cubic Rb2SiF6 (Fm-3m), -0.5% uniaxial strain along [001]
functional: DFT (PBE)
me*: 0.55 mₑ